DFT results

crystal, space group, system, experiment, functional, remark, result
monoclinic BaSeTe, Cc, "Cl replacing Te (ClTe), 12.5% Cl substitution", -, PBEsol, -, theoretical gap between filled and empty levels 0.000 eV
cubic CaCr₂O₄, Fd3̄m, -, -, r²SCAN, -, electron effective mass 1.03 electron masses
spinel ZnIn₂O₄, Fd3̄m, -, -, WC, -, theoretical band gap 1.2 eV
tetragonal Nb₄TiN₅, I4/mmm, "(110)-oriented surface, film 6.6 angstroms in thickness", -, PBE, -, density of states within about 0.2 eV of the Fermi level 0.611 states/eV per atom
hexagonal W₅Ge₃, P6₃/mcm, "neutral Ge vacancy (VGe), supercell of 32 atoms", -, r²SCAN, -, density of states within about 0.4 eV of the Fermi level 0.607 states/eV per atom
AuIn, P4/mmm, "(110) surface, 13.4 Å film", -, PBE, -, work function 4.3 eV
trigonal YAlN₂, P3m1, "(112̄0)-oriented surface, film 8.6 angstroms in thickness", -, PBE0@PBE, -, ionization energy 5.0 eV
tetragonal CaBeTiPb₂, P4/nmm, "(100)-oriented surface, film 9.0 angstroms in thickness", -, r²SCAN, doubtful: it includes the strain energy of another functional's geometry, surface energy 0.8 J/m²
orthorhombic MgAg₂, Immm, "(001)-oriented surface, film 8.8 angstroms in thickness", -, PET-OMAD-S (machine-learned potential), -, surface energy 1.3 J/m²
InAl4Sb5, R3m, "(11-20) surface, 4.4 Å film", -, PBEsol, -, theoretical smallest direct gap 1.434 eV
tetragonal ordered KCl₀.₅Br₀.₅, P4/mmm, "(110)-oriented surface, film 13.1 angstroms in thickness", -, HSE06@PBE, -, ionization energy 7.0 eV
orthorhombic Ta₂F, Fmmm, -, -, r2SCAN+rVV10, -, density of states within about 0.4 eV of the Fermi level 0.621 states/eV per atom
tetragonal CaRuO₃, I4/mcm, -, -, PBEsol, -, density 5.574 g/cm³; mean distance to the nearest neighbour 2.026 Å; lattice constant a 5.463 Å; lattice constant c 7.551 Å; mean distance from Ca to its 12 nearest neighbours 2.729 Å
hexagonal NdMn₆Si₅Ge, P6mm, -, -, MACE-MPA-0 (machine-learned potential), -, formation energy -0.4 eV per atom
monoclinic RuCoAl₂, P2₁, -, -, LDA, -, formation energy -0.4 eV per atom
orthorhombic ordered Sn₀.₂₅Si₀.₇₅, Fmm2, -, -, PBEsol, -, shear modulus (Hill average) 35.34 GPa; Young's modulus (Hill average) 90.61 GPa; Poisson's ratio (Hill average) 0.282; Vickers hardness (empirical estimate) 5.336 GPa; longitudinal speed of sound in a polycrystal 5.820 km/s; transverse speed of sound in a polycrystal 3.207 km/s
4H-Ag, -, "(0001)-oriented surface, film 11.7 angstroms in thickness", Ag (Fm-3m): work function 4.7 eV (clean surface), PBE+D2, -, work function 4.4 eV
Hf₂ZrSe₆, -, two-dimensional crystal, -, HSE06@PBE, -, theoretical band gap 1.3 eV
orthorhombic YScInN₃, Imm2, "(010)-oriented surface, film 9.5 angstroms in thickness", -, PBE, -, surface energy 0.9 J/m²
body-centered tetragonal ZnO, -, "neutral O vacancy (VO), biaxial ε_∥ = +3% on (001), 32 atoms/cell", undoped ZnO (P63mc): band gap 3.37 eV (300 K), HSE03, -, theoretical widest gap near the Fermi level 2.397 eV; theoretical gap between filled and empty levels 2.397 eV
fluorite-type CoSi2, Fm-3m, "Zn substituting for Co, 1 in 8", -, PBE, -, density of states within about 0.4 eV of the Fermi level 0.246 states/eV per atom
hexagonal FeNbSe₄, P6̄m2, "neutral Fe vacancy (VFe), supercell of 24 atoms", -, PBE+D3(BJ), doubtful, density of states within about 0.4 eV of the Fermi level 0.615 states/eV per atom
Hf3Ti3Cr2N8, Immm, -, -, WC, doubtful: it includes the strain energy of another functional's geometry, formation energy -1.6 eV per atom
tetragonal CaPbMo₂O₈, I4̄, "neutral Cu at an interstitial site (Cuᵢ), supercell of 24 atoms", -, r²SCAN, -, net spin moment of the cell 1 μB
rhombohedral ordered Si₀.₅Ge₀.₅, R3̄m, "(112̄0)-oriented surface, slab thickness 7.9 Å, H-passivated", -, PW91, -, ionization energy 4.7 eV
rock-salt HfN, -, "C replacing N (CN), 1-in-16 replacement", -, r2SCAN+SOC, -, density of states within about 0.4 eV of the Fermi level 0.288 states/eV per atom
anti-NiAs-type NbN, -, -, -, PBE, -, density of states within about 0.4 eV of the Fermi level 0.207 states/eV per atom
rhombohedral Ga₂CS, R3m, "(112̄0)-oriented surface, film 10.5 angstroms in thickness", -, PBEsol, -, surface energy 1.1 J/m²
BeCdSSe, R3m, "(11-20) surface, 3.9 Å film", -, PBE+D3(BJ), doubtful: it includes the strain energy of another functional's geometry, surface energy 0.6 J/m²
monoclinic MgZn₂Al₂Si₃N₈, Pm, -, -, r²SCAN, -, hole mass (harmonic mean over directions) 0.993 m_e
beta-Ge₃N₄, P6₃/m, -, -, PET-OMat-S (machine-learned potential), -, volume 13 Å³ per atom
monoclinic In₃Al₂PAs₄, Cm, "neutral P on the As site (PAs) (next to 1 Al and 3 In), 30-atom cell, chemical potentials of the pure elements", -, PBEsol, -, formation energy -0.2 eV